Computed values

Within r²SCAN ΔSCF on r²SCAN+rVV10 geometries, a surface O atom (bonded to Si, and to Y of the adsorbate; 0.2 Å below the adsorbate-free surface's top heavy atom) beside the adsorbed product of the step O-Y(MeCp)2* + O3 → O-Y(MeCp)(MeCpO3)* (earlier: Y(MeCp)3 binds at O-H and loses MeCp as MeCpH) on α-cristobalite SiO2(101) with 4.9 single silanols per nm² (coverage 0.61 per nm²) (remark: its lab check passed, but had no case like this; the product may have lower forms) is found to have a core-level O 1s binding energy (from the vacuum level of the adsorbate-free surface, calibrated to one measured line) of 535.93 eV, a core-level O 1s binding-energy shift (relative to the substrate's own line) of -2.04 eV, an initial-state part of the O 1s shift (relative to the substrate's own line) of -1.33 eV and a final-state (screening) part of the O 1s shift (relative to the substrate's own line) of -0.71 eV.